Crystal  Case  Method  Remark  Integrated s spin density within the atom's PAW sphere [electrons]  p spin population ρ_p inside the atom's PAW sphere [electrons]  d component of the site-projected spin magnetisation (PAW sphere) [electrons]
a-InGaZnO4 at a low density of 4.75 g/cm³  In atom (neighbours O at 2.02, 2.04, 2.16, 2.21 and 2.41 Å; nearest metal Ga at 3.11 Å; 4.9 Å from the defect) at an O vacancy (charge +1; the missing O was bonded to 1 In and 3 Zn; nearest metals In at 2.1 Å, Zn at 2.1 Å, Zn at 2.4 Å, Zn at 3.0 Å and Zn at 3.1 Å)  HSE06 on r²SCAN geometries  a learned potential made the glass; it may ionize in a larger cell; this form is never the stable one in HSE06  0.004  0.003  0.001